DFT results

Calculations on HfCl4 adsorbed on a full inhibitor layer of butylphosphonic acid (bound by BuPO3H2 + OH* → PC4H10O3* + H2O; 3.4 per nm²), less one molecule per cell, on amorphous SiO2 surface with an OH density of 4.1 nm⁻² (1.45 nm² cell, gas at 10 Pa) with transition-state theory on ωB97M-V//r²SCAN+rVV10 (remark: not checked against measurements; one patch of a glass that a learned potential made; the slab has a lower form; with estimated vibrations) yield a log10 of the equilibrium fractional coverage by the intact molecule, ignoring reactions (250 °C) of 0.0.

With transition-state theory on ωB97M-V//r²SCAN+rVV10, we obtain for dimethylbis(methylcyclopentadienyl)hafnium adsorbed on β-Si3N4(0001) with 6.0 OH and 6.0 NH per nm² (1.50 nm² cell, gas at 10 Pa) (remark: not checked against measurements; the slab has a lower form) a log10 of the equilibrium fractional coverage by the intact molecule, ignoring reactions (250 °C) of -6.4.

Calculations on dichlorobis(cyclopentadienyl)hafnium adsorbed on a full inhibitor layer of aniline (bound by aniline → C6H6N* + ½ H2; 2.0 per nm²), less one molecule per cell, on W (110), bare (1.48 nm² cell, gas at 10 Pa) with transition-state theory on r²SCAN+rVV10 (remark: not checked against measurements; with estimated vibrations) yield a log10 of the equilibrium fractional coverage by the intact molecule, ignoring reactions (250 °C) of 0.0.

Calculations on tricarbonyl(trimethylenemethane)ruthenium adsorbed on a full inhibitor layer of C6H6 (bound by C6H6 → C6H6*; 2.5 per nm²), less one molecule per cell, on Ru (0001), bare (1.57 nm² cell, gas at 10 Pa) with transition-state theory on optB88-vdW//r²SCAN+rVV10 (remark: not checked against measurements; with estimated vibrations) yield a log10 of the equilibrium fractional coverage by the intact molecule, ignoring reactions (250 °C) of 0.0.

Calculations on bis(cyclopentadienyl)dihydridomolybdenum adsorbed on a full inhibitor layer of acetic acid (bound by AcOH + OH* → C2H3O2* + H2O; 5.4 per nm²) on amorphous Al2O3 with 7.2 OH per nm² (1.11 nm² cell, gas at 10 Pa) with transition-state theory on optB88-vdW//r²SCAN+rVV10 (remark: not checked against measurements; one patch of a glass that a learned potential made; the reference layer relaxed to a lower form; the slab has a lower form; with estimated vibrations) yield a log10 of the equilibrium fractional coverage by the intact molecule, ignoring reactions (250 °C) of -6.4.

With transition-state theory on rev-vdW-DF2//r²SCAN+rVV10, we obtain for MoCl5 adsorbed on a full inhibitor layer of N,N-dimethylaniline (bound by PhNMe2 → C8H10N* + ½ H2; 2.0 per nm²) on Mo (110), bare (1.54 nm² cell, gas at 10 Pa) (remark: not checked against measurements; with estimated vibrations) a log10 of the equilibrium fractional coverage by the intact molecule, ignoring reactions (400 °C) of 0.0.

With transition-state theory on r²SCAN+rVV10, we obtain for tricarbonyl(1,3-cyclohexadiene)ruthenium adsorbed on amorphous HfO2 surface with an OH density of 6.7 nm⁻² (1.19 nm² cell, gas at 10 Pa) (remark: not checked against measurements; one patch of a glass that a learned potential made) a log10 of the equilibrium fractional coverage by the intact molecule, ignoring reactions (250 °C) of -4.7.

With transition-state theory on r²SCAN+rVV10, we obtain for HfCl4 adsorbed on a full inhibitor layer of acetic acid (bound by AcOH → C2H3O2* + ½ H2; 5.6 per nm²) on clean TiN(100) (1.78 nm² cell, gas at 10 Pa) (remark: not checked against measurements; with estimated vibrations) a log10 of the equilibrium fractional coverage by the intact molecule, ignoring reactions (250 °C) of -9.7.